Calculated properties

Task: estimate the MACE-MPA-0 (machine-learned potential) result for A15 V3Au (biaxially strained by +1.2% in the (001) plane).
Answer: wavenumber of the lowest-lying optical phonon at the Brillouin zone centre (negative if imaginary) 69.03 1/cm

Q: What does r2SCAN give for CaSb2TiO6 (#146)?
A: The average volume per atom is 15.2 Å3/atom.

Q: What does r2SCAN give for ordered AlP0.125As0.75Sb0.125 (#160)?
A: The lattice parameter a is 4.039 angstrom, the unit cell dimension c is 79.29 angstrom, the ρ_calc is 3.638 g/cm3 and the nearest-neighbor distance averaged over all atoms is 2.455 angstrom.

Q: What does B3LYP give for In3P2Sb (#119)?
A: The theoretical energy band gap is 0.83 eV.

Task: estimate the PBEsol result for Ti4WRu3 (#123).
Answer: average volume per atom 14.5 Å3/atom

Task: estimate the r2SCAN result for TiMo7 (#123).
Answer: average volume per atom 15.6 Å3/atom

Task: estimate the MACE-MPA-0 (machine-learned potential) result for Tl4IrO4 (#12) (remark: doubtful: it relaxed to a cell whose proportions differ from the given one's by over 8%).
Answer: compression modulus 16 GPa

Task: estimate the r2SCAN result for YSeO3F (#11) ([100] axis strained uniaxially by +1.5%).
Answer: theoretical energy band gap 4.44 eV

Q: What does HISS+SOC give for SrCaAuBi (#216)?
A: The theoretical E_g^dir is 0.305 eV.

Task: estimate the MACE-MPA-0 (machine-learned potential) result for ordered Mg0.25Cd0.5Zn0.25Te (#160).
Answer: average volume per atom 34.5 Å3/atom

Q: What does r2SCAN give for CaB2C2 (#140) (remark: without LO-TO splitting)?
A: The highest phonon wavenumber at q = 0 (without LO–TO splitting) is 1297 1/cm.

Q: What does MACE-MPA-0 (machine-learned potential) give for LuInS2 (#194)?
A: The formation energy per atom is -1.41 eV atom⁻¹.

Q: What does r2SCAN+D3(BJ) give for 3R-WS2 ([1-100] axis strained uniaxially by +1.2%)?
A: The strain energy per atom is 1.861 meV per atom and the σ (uniaxial, tension positive) is 2.802 GPa.

Q: What does vdW-DF-cx give for ordered Mg0.75Zn0.25O (#187) ([11-20] axis strained uniaxially by +1%)?
A: The average volume per atom is 11.5 Å3/atom.

Task: estimate the MACE-MPA-0 (machine-learned potential) result for ordered Mg0.5Zn0.5O (#122).
Answer: average volume per atom 12.3 Å3/atom

Task: estimate the r2SCAN result for NbTa2Mo3 (#35).
Answer: average volume per atom 16.7 Å3/atom

Q: What does HSE06 give for Ca2N2S (C2/c)?
A: The wavenumber of the lowest-lying optical phonon at the Brillouin zone centre (negative if imaginary) is 110.5 1/cm.

Q: What does HSE06 give for Mg3BeSeTe3 (#25)?
A: The average volume per atom is 28.8 Å3/atom.

Task: estimate the TM result for YHfTaO6 (#102).
Answer: theoretical energy band gap 3.56 eV

Task: estimate the HSE06+D3 result for GaSBr (#12) (remark: without LO-TO splitting).
Answer: highest phonon wavenumber at q = 0 (without LO–TO splitting) 367 1/cm

Q: What does PET-OMAD-S (machine-learned potential) give for Sr2AuAg (#123)?
A: The average volume per atom is 27.4 Å3/atom.

Task: estimate the PBEsol result for RbNaPtH2 (#160).
Answer: ε_s 8.2

Q: What does HSE12s+SOC give for LaZrCo2Si2 (P-3m1) (-3% biaxial strain in the (0001) plane)?
A: The near-Fermi-level density of states (DOS, window half-width ≈ 0.2 eV) is 0.443 states/eV per atom, the strain energy per atom is 23.70 meV per atom and the mean biaxial stress (tension positive) is -7.090 GPa.

Q: What does r2SCAN+D3(BJ) give for RbZnBiF6 (#149) (remark: doubtful)?
A: The orientationally averaged effective hole mass (harmonic average) is 8.483 m0.

Task: estimate the HSE06 result for LiIrAs2O6 (R3) (remark: doubtful: it relaxed to a cell whose proportions differ from the given one's by over 8%).
Answer: compression modulus 35 GPa

Q: What does PET-OMat-S (machine-learned potential) give for MnPd2Pb (Fm-3m) (+2.4% biaxial strain in the (001) plane) (remark: without LO-TO splitting)?
A: The highest phonon wavenumber at q = 0 (without LO–TO splitting) is 154 1/cm.

Task: estimate the LDA result for half-Heusler MgPtSb.
Answer: near-Fermi-level density of states (DOS, window half-width ≈ 0.4 eV) 0.417 states/eV per atom

Q: What does r2SCAN give for ZrTiN2 (P-6m2)?
A: The near-Fermi-level density of states (DOS, window half-width ≈ 0.2 eV) is 0.267 states/eV per atom and the average Fermi velocity is 4.297 10⁵ m/s.

Task: estimate the MACE-MPA-0+D3(BJ) (machine-learned potential) result for SnSiO4 (P1).
Answer: average volume per atom 18.7 Å3/atom

Q: What does r2SCAN give for wurtzite HgS?
A: The Γ-point frequency of the computational cell's topmost phonon branch is 282.2 1/cm.

Q: What does TM give for CaB2GeO6 (R-3)?
A: The formation energy per atom is -2.47 eV atom⁻¹.

Task: estimate the HSE12 result for MgMnPt2 (#47) (at 3 GPa).
Answer: near-Fermi-level density of states (DOS, window half-width ≈ 0.4 eV) 0.190 states/eV per atom and largest atomic spin magnetic moment 4.467 μ_B